First-principles data

crystal; space group; method; remark; result; lab value
cubic Co(100)/orthorhombic BaCO3(101) interface; -; r2SCAN+rVV10 with HSE06 band edges; this method failed a lab check: a barrier's change between two metals on one substrate; "electron barrier 2.75 eV; hole barrier 3.52 eV"; -
tetragonal TiAl(001)/tetragonal HfSiO4(100) interface; -; r2SCAN+rVV10 with HSE06 band edges; this method failed a lab check: a barrier's change between two metals on one substrate; "electron barrier 2.28 eV; hole barrier 5.01 eV"; -
(10-11) hexagonal CaAgTl surface; P-6m2, #187; r2SCAN; perhaps lowered by a distortion; surface energy 0.65 J/m²; -
Ir on Ge(111); -; r2SCAN; -; interface energy 0.648 J/m²; -
Pd(111)/monoclinic tungsten trioxide-type WO3(−101) interface; -; r2SCAN+rVV10 with HSE06 band edges; -; electron barrier 0.100 eV; -
rhombohedral InGaZnO4(11-20)/rhombohedral Sb2Te3(0001) interface; -; r2SCAN+rVV10; -; "work of separation 0.431 J/m²; shortest distance across 3.03 Å; interface dipole 0.565 eV"; -
cubic Au(100)/cubic YNiBi(100) interface; -; r2SCAN+rVV10; this method failed a lab check: work of separation; work of separation 2.36 J/m²; -
R-3c LaAlO3(0001) on Pnma Sr2Ge(100); -; r2SCAN+rVV10; -; "work of separation 1.11 J/m²; shortest distance across 2.49 Å; interface dipole -0.381 eV"; -
I4/mcm Ta2Si(112) on P42/nmc ZrO2(100), fit 2; -; r2SCAN+rVV10; this method failed a lab check: work of separation; work of separation 2.09 J/m²; -
cubic Mo(110)/cubic GaSb(110) interface; -; r2SCAN+rVV10; -; "shortest distance across 2.57 Å; interface dipole 0.702 eV"; -
rhombohedral Sr3P2O8(01-12)/cubic GaSb(110); -; r2SCAN+rVV10 with HSE06 band edges; -; "valence offset (film less substrate) -3.37 eV; conduction offset (film less substrate) 3.55 eV"; -
tetragonal MgSiAs2(110)/orthorhombic ZrGeTe4(010) interface; -; r2SCAN+rVV10; -; "work of separation 0.336 J/m²; shortest distance across 2.77 Å; interface dipole -0.254 eV"; -
tetragonal Pb2ZrTiO6(110) [perovskite (100)]/cubic UO3(100) interface; -; r2SCAN+rVV10; -; "work of separation 1.33 J/m²; shortest distance across 1.91 Å; interface dipole -1.06 eV"; -
orthorhombic CaNb2O4(010)/trigonal TiS2(0001) interface; -; r2SCAN+rVV10; -; "work of separation 1.42 J/m²; shortest distance across 2.72 Å; interface dipole -3.51 eV"; -
cubic AlAs(110)/cubic Ge(110); -; r2SCAN+rVV10 with HSE06 band edges; -; "valence offset (film less substrate) -1.29 eV; conduction offset (film less substrate) 0.0192 eV"; the interface of Ge with AlAs: valence band offset = 0.95 eV (Ge's edge is the higher), conduction band offset = 0.67 eV (AlAs's edge is the higher, average over several interfaces, amorphous or crystalline Ge, photoemission)
InSe(0001) (P-6m2)/cubic BeS(111)B; -; r2SCAN+rVV10 with HSE06 band edges; -; "valence offset (film less substrate) 0.128 eV; conduction offset (film less substrate) -2.85 eV"; -